Computed values

According to MACE-MPA-0 (machine-learned potential), LaCoIr in Imma has a VRH shear modulus G of 27.78 GPa, a polycrystalline Young's modulus (Hill) of 77.83 GPa, a highest zone-center phonon frequency of the computed cell of 188.8 cm^-1, an enthalpy of mixing ΔH_mix from the Fd3̄m end members LaIr₂ and LaCo₂ of -29.55 meV/atom, a VRH Poisson's ratio of 0.401 and a longitudinal sound speed in the polycrystalline material of 3.743 km/s.

At the DFT (r2SCAN) level, Hf₆Rh₈NiPt in I4/mmm shows an atomic volume of 16.1 A^3/atom.

At the MGGAC level, CaPb(110) surface in P4/mmm (film thickness 12.6 Å) (remark: doubtful) shows a near-Fermi-level density of states (DOS, window half-width ≈ 0.2 eV) of 0.555 states/eV per atom.

At the DFT (r2SCAN) level, a Fe atom occupying a Sn lattice site (Fe_{Sn}) in Sn₆SiO₈ in I4̄m2 (1-in-12 replacement) shows a net spin magnetisation per cell of 4 μB and a largest local magnetic moment (spin contribution) of 3.303 μB.

According to HISS, the (110) surface of inverse Heusler Fe2CoSi in F-43m (3.9 Å film) (remark: doubtful) has an electron work function of 4.70 eV.

According to DFT (r2SCAN), a (010) film of Sc6SiSe5 (about 12 Å thick ({110} on the underlying cubic axes)) has a calculated band gap of 0.00 eV.

At the DFT (PBEsol) level, a neutral Pt vacancy in CaPt4Si2 in P42/mnm (28-atom cell, from the pure elements) shows an E_f of 1.74 eV.

At the DFT (r2SCAN) level, 4H-Ag(101̄1) surface in P6₃/mmc (film thickness 11.4 Å) shows a surface formation energy of 1.00 J/m^2. As measured, Ag (Fm-3m) has a mean surface energy of 1.13 J/m².

At the hybrid DFT (HSE06) level, HfMoAs(101̄0) surface in P6̄2m (film thickness 6.1 Å) shows a near-Fermi-level density of states (DOS, window half-width ≈ 0.2 eV) of 0.492 states/eV per atom.

According to HISS, the (010) surface of CaZrO3 in Cmcm (10.3 Å film) has a calculated band gap of 3.34 eV.

At the PBEsol+DMFT level, LaCo₂P₂ in P4/nmm shows a highest long-lived on-site d-electron moment in the paramagnetic (PM) phase of 0.412 μB, a largest unscreened (instantaneous) d-shell local moment of 1.449 μB and a QP mass enhancement of 1.571.

At the DFT (r2SCAN) level, the (11-20) surface of Sc4Au3In in R-3m (12.0 Å film) shows an electron work function of 3.82 eV.

At the N12 level, I substituting for Te in AgBiTe2 in R-3m (1 in 14) (remark: doubtful) shows a near-Fermi-level density of states (DOS, window half-width ≈ 0.4 eV) of 0.237 states/eV per atom.

At the r²SCAN+SOC level, PtPd₄Cu₄(100) surface in I4/mmm (film thickness 8.0 Å) shows an electron work function of 4.81 eV.

At the DFT (PBEsol) level, a Mg atom occupying an In lattice site (Mg_{In}) (6-fold site) in In₇Sn₃ in P6₃mc (1-in-28 replacement) shows a ΔE_sub of -0.16 eV.

According to r²SCAN+rVV10, monoclinic Y₂O₃(001) surface in C2/m (film thickness 22.5 Å) has an ionization energy of 2.58 eV.